RPBE//rev-vdW-DF2 gives the ligand dissociation step Al(N(CH3)2)(CH3)_ads → Al(CH3)_ads + N(CH3)2_ads on the Al-terminated Al3Ti(110) slab (remark: this method puts whole depositions too far uphill) a reaction energy at infinite separation of the adsorbed species of 0.17 eV. PBE0-D3(BJ) predicts that the gas-phase reaction InEt2(hmds) + HF → InEtF(hmds) + C2H6 (hmds: bis(trimethylsilyl)amido) (remark: not checked against measurements; the barrier from the reactants' complex may be much higher) has an apparent enthalpy barrier of the single step at 298 K, relative to infinitely separated reactants of 9.4 kJ/mol and an activation entropy at 298 K and 1 bar for a single step, relative to separated reactants of -151 J/(mol K). RPBE on r2SCAN geometries gives dissolved Al in Ta (Im-3m) (remark: the same calculation in r2SCAN missed its lab check on differences between solutes) an equilibrium vacancy-mechanism diffusion activation energy Q, measured from its lowest-energy site of 3.41 eV. ωB97M-V//PBE0-D3(BJ) gives the gas-phase reaction SnH3(NH2) → SnH2(NH2) + H a ΔH_diss(298 K) of the bond of 303.8 kJ/mol, a reaction Gibbs free energy at 298 K and 1 bar of 271 kJ/mol, a reaction Gibbs free energy at 500 K and 1 bar of 247 kJ/mol and a reaction Gibbs free energy at 700 K and 1 bar of 223 kJ/mol. r2SCAN+rVV10 gives Ca-doped wurtzite AlN with 18.8% cation substitution and compensating N vacancies on 6.25% of N sites (stress-free, one quasi-random Al39Ca9N45 cell) an Al effective coordination number of 3.8, a mean bond length of aluminum atoms of 1.893 Å, a Ca effective coordination number of 3.6, a mean bond length of calcium atoms of 2.304 Å, a N effective coordination number of 3.5 and a mean bond length of nitrogen atoms of 1.903 Å. ωB97M-V//ωB97X-D3(BJ) gives the gas-phase dissociation RuCl3(NH2)⁺ → RuCl2(NH2) + Cl⁺ (remark: not checked against measurements) a dissociation energy D_0 of 6.45 eV. HSE06 gives La_Hf in a stack of (010)-oriented m-HfO2 between (110)-oriented W electrodes (10.5 Å from the electrode's outer plane at interface 1, in the monoclinic HfO2, at a site bonded to 7 O, 9.4×10¹³ per cm²) (remark: one site in one model; a hybrid's energy for a metal is a doubtful reference; not checked against measurements) a ΔEf at the electrode Fermi energy (reference states: dhcp-La, hcp-Hf) of 1.20 eV. LAK on r2SCAN geometries gives an O atom (bonded to 4 In; 3.04 Å from the defect) at an O vacancy holding one H (charge -1; as H on metal; the missing O was bonded to 1 In, 1 Ga and 1 Zn; nearest metals Ga at 1.4 Å, In at 1.8 Å, Zn at 2.2 Å, In at 3.2 Å and Zn at 3.3 Å) in amorphous In-Ga-Zn oxide (In:Ga:Zn = 4:2:3) (remark: such values missed their lab check; a learned potential made the glass; it may ionize in a larger cell; metals trap two of the electrons, and in HSE06 such forms are almost never as stable as charge +1) a ¹⁷O C_Q of -2.59 MHz. ωB97M-V/SMD//B3LYP-D4 gives the cleavage of the Si–N bond of the silicon nitride cluster model Si(NHSiH3)F2-NHSiH3 by H3PO4 in aqueous solution (3 further explicit waters, etchant at 1 mol/L, associative path) (remark: this method missed its lab check) an electronic energy of the reactant complex relative to the isolated reactants of -33.4 kJ/mol, an electronic energy of the first transition state (Si-O bond formation) relative to the separated reactants of -33.5 kJ/mol, a relative electronic energy of the first intermediate (adduct, separated reactants = 0) of -44.8 kJ/mol, an electronic energy of TS2 (2 H transfers) relative to the separated reactants of -30.0 kJ/mol, an electronic energy of the second intermediate (adduct) relative to the isolated reactants of -80.6 kJ/mol and an electronic energy ΔE of the third TS (rupture of the Si–N bond) measured from the isolated reactants of -50.5 kJ/mol. HSE06 ΔSCF on r2SCAN+rVV10 geometries gives a C atom (in C9H24HfN3O3; bonded to H, N, C and O) of the adsorbed product of the step O-Hf(NEtMe)3* + O3 → O-Hf(NEtMe)2(NMeCHMe-OOOH)* (earlier: Hf(NEtMe)4 binds at O-H and loses NEtMe as HNEtMe) on α-cristobalite SiO2(101) with 4.9 single silanols per nm² (coverage 0.61 per nm²) (remark: not checked against measurements; the product may have lower forms) a C 1s binding energy shift relative to C bonded to 2 H, N and C in gas-phase Hf(NEtMe)4 of 1.69 eV. HSE06-D3//r2SCAN+rVV10 gives WF6 on hydroxyl-covered rutile SnO2 (110) with μ1-OH and bridging OH densities of 4.7 and 4.7 nm⁻², respectively (coverage 0.78 per nm², intact) (remark: not checked against measurements; depends on the slab's thickness) an adsorption energy E_ads (negative = exothermic) of -0.58 eV. r2SCAN+rVV10 predicts that wurtzite AlN with 8.33% La on the cation sublattice ((0001) film at -3% biaxial strain, one quasi-random Al44La4N48 cell, lowest unconstrained path found for polarization reversal in 48 formula units) (remark: not checked against measurements) has a polarisation switching barrier of 58.5 meV per formula unit. HSE06 ΔSCF on r2SCAN+rVV10 geometries gives an O atom (in C3H7AlO; bonded to C and Al) of the adsorbed product of the step O-H* + O-AlMe(OiPr)* → (O)2Al(OiPr)* + CH4 (earlier: AlMe2(OiPr) monomer binds at O-H and loses Me as CH4) on hydroxylated (0001) surface of α-Al2O3 with a bridging OH density of 15.3 nm⁻² (coverage 0.73 per nm²) (remark: its lab check passed, but had no case like this; the product may have lower forms) an O 1s core-level binding energy (CLBE, from the surface's pre-adsorption vacuum level, aligned to one measured peak) of 535.35 eV and a XPS chemical shift of O 1s from the substrate component of 1.20 eV. r2SCAN gives an H atom (neighbours Zn at 1.80 Å (which has 3 O), Zn at 1.83 Å (3 O), Zn at 1.99 Å (3 O); nearest O at 2.68 and 2.71 Å; H at 2.27 Å) at an O vacancy holding two H (charge +1; as two H on metals; the missing O was bonded to 1 In and 3 Zn; nearest metals Zn at 1.8 Å, Zn at 1.9 Å, Zn at 2.1 Å, In at 2.6 Å and Ga at 3.2 Å) in amorphous phase of In-Ga-Zn-O with 1:1:4 cation stoichiometry (remark: a learned potential made the glass; this form is never the stable one in HSE06) a ¹H isotropic hyperfine coupling constant of 275 MHz, a smallest-magnitude principal value of the ¹H hyperfine tensor of 272 MHz, a principal ¹H hyperfine coupling constant of intermediate magnitude of 273 MHz and a principal value of A(¹H) with the largest magnitude of 279 MHz. HSE06 predicts that an O vacancy filled by one H in amorphous In-Ga-Zn oxide, In:Ga:Zn atomic ratio 1:2:1 (24 sampled sites that can trap electrons, Fermi level at the conduction band minimum) (remark: a learned potential made the glass; not checked against measurements) has a proportion of sites with equilibrium charge state +1 of 96 % and a proportion of sites with equilibrium charge state -1 of 4 %. HSE06-D3(BJ)//r2SCAN+rVV10 gives the etch step (*Si)3Si• + PF5(g) → (*Si)3SiF + PF4(g) (the dangling bond taking F from PF5) on H-terminated Si(111) (one H per surface Si atom) (1.15 nm² cell) (remark: not checked against measurements) a reactant adsorption energy (negative if bound) of -0.25 eV, a ΔE_rxn with reactants and products at infinite separation of -0.16 eV, a reaction energy ΔEr (free reactants to adsorbed products, desorption excluded) of -0.42 eV and a desorption energy E_des of the volatile product of 0.26 eV.